Calculated properties

At the transition-state theory on ωB97M-V//r2SCAN+rVV10 level, the reaction Mo(NtBu)2(NMe2)* + H2 → MoH(NtBu)(NHtBu)(NMe2)* on a-HfO₂ (6.7 OH/nm²) after the reaction O-H* + Mo(NtBu)2(NMe2)2 → O-Mo(NtBu)2(NMe2)* + HNMe2 (supercell area 2.39 nm², p_gas = 10 Pa) (remark: not checked against measurements; one patch of a glass that a learned potential made; other bonds change too; the product can fall back, so it assumes a further step that takes 1 s; the reference surface relaxed to a lower form; with estimated vibrations) shows a log10 of the net rate per site in s⁻¹, ignoring competing reactions (150 °C) of -14.8, a log10 of the net rate per site in s⁻¹, ignoring competing reactions (250 °C) of -12.2, a log10 of the net rate per site in s⁻¹, ignoring competing reactions (350 °C) of -12.0 and a log10 of the net rate per site in s⁻¹, ignoring competing reactions (450 °C) of -12.0. According to r2SCAN+rVV10, tetrakis(dimethylamido)hafnium adsorbed on a full inhibitor layer of (dimethylamino)dimethyl(octyl)silane (bound by SiMe2(nOct)(NMe2) → SiC11H26N* + CH3*; 1.3 per nm²) on bare W(110) slab (in-plane cell area 1.48 nm²) has a shortest distance from the molecule's H to an inhibitor's H of 2.05 Å, a height of the precursor's Hf above the undisturbed layer's top heavy atom of 0.7 Å and a net Bader charge of the adsorbed molecule of 0.01 e. At the r2SCAN+rVV10 level, the reaction [C7H5O2]* + Ru(tmm)(CO)3 → [C7H5O2]Ru(tmm)(CO)2* + CO (Ru(tmm)(CO)3 = tricarbonyl(trimethylenemethane)ruthenium) at a full inhibitor layer of benzoic acid (bound by PhCOOH → C7H5O2* + ½ H2; 1.9 per nm²) on bare Ru(0001) slab (in-plane cell area 1.57 nm²) (remark: an unconfirmed saddle) shows a reacting Ru-O distance at the transition state of 3.04 Å and a reacting Ru-C distance at the transition state of 2.94 Å. At the r2SCAN+rVV10 level, tricarbonyl(trimethylenemethane)ruthenium adsorbed on a full inhibitor layer of butanoic acid (bound by nPrCOOH → C4H7O2* + ½ H2; 5.6 per nm²), less one molecule per cell, on clean TiN(100) (in-plane cell area 1.78 nm²) (remark: its electronic state is in doubt) shows a shortest distance from the molecule's O to an inhibitor's H of 2.65 Å, a height of the precursor's Ru above the undisturbed layer's top heavy atom of 2.6 Å and a net Bader charge of the adsorbed molecule of -0.01 e. At the rev-vdW-DF2//r2SCAN+rVV10 level, an inhibitor layer of (dimethylamino)trimethylsilane (bound by SiMe3(NMe2) → SiC5H14N* + ½ H2) on bare Ir(111) (1.59 nm² cell) (remark: r2SCAN+rVV10 missed its lab check on layers' densities and losses) shows a reaction energy per added molecule (from 0 to 0.6 per nm²) of -1.06 eV. At the transition-state theory on HSE06-D3(BJ)//r2SCAN+rVV10 level, the reaction Ru(PhEt)(Et-chd) → RuC16H22(H)* (in which its Ru-C bond parts, with what it took from the surface in brackets; Ru(PhEt)(Et-chd) = (1-ethyl-1,4-cyclohexadiene)(ethylbenzene)ruthenium) on Si-H-terminated α-cristobalite SiO₂(101) (4.9 groups/nm²) (supercell area 1.63 nm², p_gas = 10 Pa) (remark: r2SCAN+rVV10 missed its lab check on sticking probabilities; a lower path may exist; with estimated vibrations) shows a log10 of the rate constant of the reaction from the adsorbed state in s⁻¹ (250 °C) of -3.1. According to transition-state theory on optB88-vdW//r2SCAN+rVV10, the reaction Ru(acac)2(CO)2 → Ru(acac)(CO)2* + acac* (Ru(acac)2(CO)2 = bis(acetylacetonato)dicarbonylruthenium) at a full inhibitor layer of aniline (bound by aniline → C6H6N* + ½ H2; 5.4 per nm²), less one molecule per cell, on bare Cu(111) slab (supercell area 1.48 nm², p_gas = 10 Pa) (remark: not checked against measurements; a higher saddle may lie on the way; a product has no bond to the surface, and might desorb; a surface atom is drawn up, over an unknown barrier; an unconfirmed saddle; the inhibitors move aside, over an unknown barrier; the product can fall back, so it assumes a further step that takes 1 s; with estimated vibrations) has a log10 of the net rate per site in s⁻¹, ignoring competing reactions (150 °C) of -26.2, a log10 of the net rate per site in s⁻¹, ignoring competing reactions (250 °C) of -23.9 and a log10 of the net rate per site in s⁻¹, ignoring competing reactions (350 °C) of -22.3. According to optB88-vdW//r2SCAN+rVV10, the reaction Ru(EtCp)* + H2 → RuH(EtCp)* + H* (with that H on an atom that held the fragment) on amorphous MoO3 with 4.1 OH per nm² (a model of molybdenum's native oxide), carrying the product of O-H* + Ru(EtCp)(NC4H4) → O-Ru(EtCp)* + pyrrole (in-plane cell area 1.46 nm²) (remark: not checked against measurements; one patch of a glass that a learned potential made; the precursor's own reaction is doubtful) has a reaction energy (from the separated reactants to the adsorbed products) of -0.07 eV. At the RPBE//r2SCAN+rVV10 level, the reaction MoO2Cl2 → MoOCl2* + O* on bare Rh(111) slab (in-plane cell area 0.99 nm²) (remark: r2SCAN+rVV10 missed its lab check on barriers; its electronic state is in doubt; r2SCAN+rVV10's magnetism here may be an artefact) shows an activation barrier (from the adsorbed state) of 0.98 eV and a transition-state energy (relative to the separated reactants) of 0.70 eV. According to HSE06-D3(BJ)//r2SCAN+rVV10, the reaction Mo(CO)6 → Mo(CO)5* + CO at a full inhibitor layer of octylphosphonic acid (bound by OctPO3H2 → OctPO3H2*; 4.5 per nm²), less one molecule per cell, on amorphous Al2O3 with 7.2 OH per nm² (1.11 nm² cell) (remark: not checked against measurements; one patch of a glass that a learned potential made; the reference layer relaxed to a lower form; the slab has a lower form) has a reaction energy (from the separated reactants to the adsorbed products) of 1.34 eV. According to r2SCAN+rVV10, the reaction MoCl5 → MoCl4* + Cl* (opening one of the surface's Si-Si bonds) on Si(100)-(2×1):Cl with one Cl per dimer atom (in-plane cell area 1.18 nm²) (remark: not checked against measurements; the path runs on past a lower product) has a reaction energy (from the separated reactants to the adsorbed products) of 0.84 eV. At the HSE06-D3(BJ)//r2SCAN+rVV10 level, (cyclopentadienyl)tris(dimethylamido)hafnium adsorbed on wurtzite CoO(0001) with 5.7 bridging OH per nm² (a model of native cobalt oxide) (in-plane cell area 1.40 nm²) (remark: not checked against measurements; includes a rearrangement of the surface) shows a molecular adsorption energy (negative if bound) of -1.70 eV. At the transition-state theory on optB88-vdW//r2SCAN+rVV10 level, the reaction MoCl5 → MoCl4* + Cl* at a full inhibitor layer of butanethiol (bound by BuSH → C4H9S* + ½ H2; 6.5 per nm²), less one molecule per cell, on clean NiAl(110) (supercell area 0.92 nm², p_gas = 10 Pa) (remark: not checked against measurements; each molecule is taken to wait as the bound ion; from a constrained structure, not a true saddle; the adsorbed precursor is ionized, so this holds only at about one per cell; the inhibitors move aside, over an unknown barrier; the reference layer relaxed to a lower form; the top may be a constrained point on the way into the layer; with estimated vibrations) shows a log10 of the rate constant of the reaction from the adsorbed state in s⁻¹ (400 °C) of -5.1. At the HSE06-D3(BJ)//r2SCAN+rVV10 level, B2H6 adsorbed on Ge(100)-(2×1), with one H on each dimer atom (1.28 nm² cell) (remark: not checked against measurements) shows a molecular adsorption energy (negative if bound) of -0.28 eV. According to rev-vdW-DF2//r2SCAN+rVV10, the reaction Ru(acac)3 → RuC15H21O6* (in which its C bonds to the surface's O; Ru(acac)3 = tris(acetylacetonato)ruthenium) on hydroxylated m-ZrO₂(1̄11) surface (4.5 bridging OH/nm²) (in-plane cell area 1.33 nm²) (remark: not checked against measurements) has a reaction energy (from the separated reactants to the adsorbed products) of -1.08 eV. According to transition-state theory on optB88-vdW//r2SCAN+rVV10, H2O adsorbed on a full inhibitor layer of butanethiol (bound by BuSH → C4H9S* + ½ H2; 5.4 per nm²) on bare Pt(111) slab (supercell area 1.67 nm², p_gas = 10 Pa) (remark: r2SCAN+rVV10 missed its lab check on layers' densities and losses; the reference surface relaxed to a lower form) has a log10 of the equilibrium fractional coverage by the intact molecule, ignoring reactions (250 °C) of -9.8. According to r2SCAN+rVV10, the reaction Si(nPr)(OMe)3 → Si(nPr)(OMe)2* + OMe* (with one of the surface's OH pulled off it and onto the Si in the product's settled form, so that the unit has no bond to the surface; Si(nPr)(OMe)3 = trimethoxy(propyl)silane) on OH-covered Cu₂O(100) (5.6 bridging OH per nm²), a model for native Cu oxide (in-plane cell area 1.43 nm²) (remark: not checked against measurements; a product has no bond to the surface, and might desorb) has a reaction energy (from the separated reactants to the adsorbed products, with the surface annealed) of -1.23 eV. At the transition-state theory on optB88-vdW//r2SCAN+rVV10 level, the reaction Ru(EtCp)(dmpd) → C14H19Ru* + H* (by C-H scission, with the H going to the surface's N; Ru(EtCp)(dmpd) = (2,4-dimethylpentadienyl)(ethylcyclopentadienyl)ruthenium) on bare cubic-phase TaN(100) with a distortion (supercell area 1.54 nm², p_gas = 10 Pa) (remark: r2SCAN+rVV10 missed its lab check on sticking probabilities; a higher saddle may lie on the way; a structure isn't fully relaxed; crowded by its periodic images; its electronic state is in doubt; the adsorbed molecule has a nearly broken bond; the ideal slab's distortion is peculiar to this cell; with estimated vibrations) shows a log10 of the rate constant of the reaction from the adsorbed state in s⁻¹ (250 °C) of -3.5. At the transition-state theory on optB88-vdW//r2SCAN+rVV10 level, the reaction Ru(EtCp)2 → Ru(EtCp)* + EtCp* (Ru(EtCp)2 = bis(ethylcyclopentadienyl)ruthenium) at a full inhibitor layer of butylphosphonic acid (bound by BuPO3H2 → PC4H10O3* + ½ H2; 5.4 per nm²), less one molecule per cell, on bare Co(0001) slab (supercell area 1.47 nm², p_gas = 10 Pa) (remark: not checked against measurements; a surface atom is drawn up, over an unknown barrier; from a constrained structure, not a true saddle; the final products' energy is unknown; with estimated vibrations) shows a log10 of the net rate per site in s⁻¹, ignoring competing reactions (150 °C) of -53.4, a log10 of the net rate per site in s⁻¹, ignoring competing reactions (250 °C) of -43.5 and a log10 of the net rate per site in s⁻¹, ignoring competing reactions (350 °C) of -36.7. According to transition-state theory on optB88-vdW//r2SCAN+rVV10, the reaction MoF6 → MoF5* + F* on OH-terminated hexagonal La₂O₃(0001) at a coverage of 10.0 OH nm⁻² (supercell area 1.20 nm², p_gas = 10 Pa) (remark: r2SCAN+rVV10 missed its lab check on sticking probabilities; other bonds change too; the slab has a lower form; the surface has many forms, and lower ones may exist) has a log10 of the reverse rate constant in s⁻¹ (250 °C) of 4.9. According to rev-vdW-DF2//r2SCAN+rVV10, the reaction Ru(chd)(CO)3 → Ru(chd)(CO)2* + CO* (Ru(chd)(CO)3 = tricarbonyl(1,3-cyclohexadiene)ruthenium) on disordered RuO2 layer on Ru(0001), with 3.8 OH per nm² (a model of ruthenium's native oxide) (1.57 nm² cell) (remark: r2SCAN+rVV10 missed its lab check on barriers; a lower, reacted state exists; its electronic state is in doubt; one patch of a glass that a learned potential made) has an activation barrier (from the adsorbed state) of 0.92 eV. According to transition-state theory on HSE06-D3(BJ)//r2SCAN+rVV10, the reaction N-[C6H12BO2]* + Ru(EtCp)2 → N-Ru(EtCp)* + [C6H12BO2]EtCp (Ru(EtCp)2 = bis(ethylcyclopentadienyl)ruthenium) at a full inhibitor layer of pinacolborane (bound by HBpin + H* → BC6H12O2* + H2; 1.7 per nm²), less one molecule per cell, on amorphous Si₃N₄, surface groups: 4.3 NH₂/nm² + 4.3 NH/nm² (supercell area 1.16 nm², p_gas = 10 Pa) (remark: not checked against measurements; from a constrained structure, not a true saddle; its edge-sharing tetrahedra may be unusually reactive; one patch of a glass that a learned potential made; the final products' energy is unknown; the slab has a lower form; with estimated vibrations) has a log10 of the net rate per site in s⁻¹, ignoring competing reactions (150 °C) of -64.3, a log10 of the net rate per site in s⁻¹, ignoring competing reactions (250 °C) of -52.2 and a log10 of the net rate per site in s⁻¹, ignoring competing reactions (350 °C) of -44.0. At the transition-state theory on HSE06-D3(BJ)//r2SCAN+rVV10 level, tetrakis(dimethylamido)hafnium adsorbed on a full inhibitor layer of aniline (bound by aniline + OH* → C6H6N* + H2O; 4.9 per nm²), less one molecule per cell, on ZnO(0001) (wurtzite, hydroxylated, bridging OH 5.6/nm²) (supercell area 1.44 nm², p_gas = 10 Pa) (remark: not checked against measurements; the polar slab has an unscreened field; with estimated vibrations) shows a log10 of the equilibrium fractional coverage by the intact molecule, ignoring reactions (250 °C) of -8.8. At the transition-state theory on HSE06-D3(BJ)//r2SCAN+rVV10 level, the reaction O-H* + Mo(cht)(CO)3 → O-Mo(CO)3(cht·H)* (Mo(cht)(CO)3 = tricarbonyl(cycloheptatriene)molybdenum) on amorphous WO₃ slab with a surface OH density of 4.1 per nm², modeling the native oxide on tungsten (supercell area 1.46 nm², p_gas = 10 Pa) (remark: r2SCAN+rVV10 missed its lab check on sticking probabilities; a lower path may exist; one patch of a glass that a learned potential made) shows a Arrhenius activation energy of the reaction from the adsorbed state (250 °C) of 0.65 eV, a log10 of the rate constant of the reaction from the adsorbed state in s⁻¹ (250 °C) of 6.3, a log10 of the reverse rate constant in s⁻¹ (250 °C) of 2.9 and a log10 of the forward rate per site in s⁻¹, ignoring the reverse reaction (250 °C) of -0.8.